Computed values

Crystal & Space group & Functional & Average ħω_LO [meV] \\
\hline
W$_2$MoSe$_2$S$_4$ & P$\bar{6}$m2 & r2SCAN+rVV10 and r2SCAN & 38 \\
Cu$_2$HgO$_4$ & I4$_1$/a & r2SCAN & 29 \\
La$_2$SeS$_2$ & P$\bar{3}$m1 & r2SCAN+rVV10 and r2SCAN & 31 \\
K$_2$PtSe$_2$ & Immm & r2SCAN+rVV10 and r2SCAN & 19 \\
wurtzite-stannite Cu$_2$MgSiS$_4$ & - & r2SCAN & 47 \\
Ca$_2$TaWN$_5$ & Cmc2$_1$ & r2SCAN & 58 \\
auric oxide (Au$_2$O$_3$) & Fdd2 & r2SCAN & 65 \\
Tb$_3$CuSiS$_7$ & P6$_3$ & r2SCAN & 31 \\